We ran LDA on a two-dimensional structure of ZrTi₂Sn₂Se₁₀ in No. 12 (1 monolayer) (remark: doubtful: the gap is so narrow that the bands may be crossed or inverted) and found that its calculated smallest direct gap is 0.284 eV. When ordered Mg₀.₅Zn₀.₅S₀.₇₅Te₀.₂₅ in No. 8 is calculated with r2SCAN+rVV10 (remark: doubtful), the hole mass (harmonic mean over directions) is 0.466 m_e. When Pr at the La position in orthorhombic lanthanum gallate (1-in-8 replacement) is calculated with r2SCAN, the net spin moment of the cell is 2 μB and the largest spin moment on one atom is 1.844 μB. We ran r2SCAN on the (010) surface of AgInZrTe3 in P21/m (6.1 Å film) and found that its surface energy is 0.4 J/m2. We ran r2SCAN on B at the N position in Zr₂InN in No. 194 (1-in-8 replacement) and found that its lattice constant a is 3.322 Å, its lattice constant c is 14.85 Å, its mean distance from the doped site to its 6 nearest neighbours is 2.323 Å and its change in volume per atom is 1.537 %. When a (110)-oriented surface of SrGaP in No. 62 (7.7 Å thick film) is calculated with HSE06, the calculated band gap is 0.3 eV. When a neutral Ru vacancy (site 2 of 2) in Ti5Ru4Zn in P4/mmm (40-atom cell) is calculated with PBEsol, the density of states within about 0.4 eV of the Fermi level is 0.489 states/eV per atom. We ran HSEsol on a (101̄0)-oriented surface of YNi₄GaAl₂ in No. 166 (5.8 Å thick film) and found that its density of states within about 0.2 eV of the Fermi level is 0.365 states/eV per atom.